crystal	system	theory	remark	result
a stack of MoSe2, WSe2 and WSe2 (bottom to top) in AbA CaC AbA stacking	sites lettered from the bottom, anions in capitals, strained to a common lattice	r2SCAN+rVV10	not checked against measurements	valence band maximum at the Γ point with respect to the top-surface vacuum level -5.169 eV; share of the VBM partial charge density in layer 1 from the bottom 15 %; share of the VBM partial charge density in layer 2 from the bottom 58 %; share of the VBM partial charge density in layer 3 from the bottom 27 %; energy of the conduction band bottom at K with the top-side vacuum level set to zero -3.971 eV; wavefunction weight on layer 1 from the bottom at the conduction band edge Ec 100 %
MoS2 monolayer on a polar CuInP2Se6 monolayer	2×2 overlayer on a 1×1 polar substrate strained to fit, Cu side up, substrate P↑ (toward MoS2)	r2SCAN+rVV10	not checked against measurements	valence band maximum relative to the vacuum above (at Γ in the supercell's folded zone) -5.638 eV; share of the VBM partial charge density in layer 1 from the bottom 100 %; share of the VBM partial charge density in layer 2 from the bottom 0.00 %; conduction band minimum relative to the vacuum above (at K in the supercell's folded zone) -4.384 eV; wavefunction weight on layer 1 from the bottom at the conduction band edge Ec 0.00 %; wavefunction weight on layer 2 from the bottom at the conduction band edge Ec 100 %
an antiparallel bilayer of HfS2 on ZrS2 in AbC BaC stacking	sites lettered from the bottom, anions in capitals, strained to a common lattice	r2SCAN+rVV10	not checked against measurements	valence band maximum at the Γ point with respect to the top-surface vacuum level -6.752 eV; share of the VBM partial charge density in layer 1 from the bottom 51 %; share of the VBM partial charge density in layer 2 from the bottom 49 %; vacuum-aligned CBM at M (top-side vacuum reference) -5.340 eV; wavefunction weight on layer 1 from the bottom at the conduction band edge Ec 99 %; wavefunction weight on layer 2 from the bottom at the conduction band edge Ec 1 %
3-layer stack of MoSi2N4 in AbBcBbA BaAcAaB AbBcBbA stacking	site letters run upward through the stack, cations lowercase and anions uppercase	rev-vdW-DF2 with spin-orbit coupling	not checked against measurements	valence band maximum at the Γ point with respect to the top-surface vacuum level -5.502 eV; share of the VBM partial charge density in layer 1 from the bottom 22 %; share of the VBM partial charge density in layer 2 from the bottom 57 %; share of the VBM partial charge density in layer 3 from the bottom 22 %; energy of the conduction band bottom at K with the top-side vacuum level set to zero -3.836 eV; wavefunction weight on layer 1 from the bottom at the conduction band edge Ec 33 %
untwisted (0°) bilayer PtSe2 in the AbC BcA registry	site letters run upward through the stack, cations lowercase and anions uppercase	r2SCAN+rVV10	not checked against measurements	VB maximum position w.r.t. the vacuum above the slab (at 0.24 of the Γ→K segment) -5.555 eV; share of the VBM partial charge density in layer 1 from the bottom 50 %; share of the VBM partial charge density in layer 2 from the bottom 50 %; vacuum-aligned CBM at fractional position 0.72 along Γ→K (top-side vacuum reference) -4.583 eV; wavefunction weight on layer 1 from the bottom at the conduction band edge Ec 50 %; wavefunction weight on layer 2 from the bottom at the conduction band edge Ec 50 %
polar α-In2Se3-type monolayer Ga2Se3 covered with a monolayer of HfSe2	commensurate 1×1 on 1×1 cell with the polar layer strained, its dipole moment away from HfSe2, contact on its octahedrally coordinated side	optB86b-vdW	not checked against measurements	valence-band maximum (VBM) vs. vacuum above the slab -5.633 eV; E_CBM w.r.t. the vacuum above the top surface -5.196 eV
untwisted (0°) bilayer SnS2 in the AbC BcA registry	site letters run upward through the stack, cations lowercase and anions uppercase	optB86b-vdW	not checked against measurements	valence-band maximum (VBM) vs. vacuum above the slab -6.867 eV; E_CBM w.r.t. the vacuum above the top surface -5.596 eV
a 5-layer stack of BN in Ab Ca Ac Ca Ab stacking	sites lettered from the bottom, anions in capitals	r2SCAN+rVV10	not checked against measurements	VB maximum position w.r.t. the vacuum above the slab (at 0.93 of the Γ→K segment) -5.978 eV; share of the VBM partial charge density in layer 1 from the bottom 2 %; share of the VBM partial charge density in layer 2 from the bottom 26 %; share of the VBM partial charge density in layer 3 from the bottom 43 %; share of the VBM partial charge density in layer 4 from the bottom 26 %; share of the VBM partial charge density in layer 5 from the bottom 2 %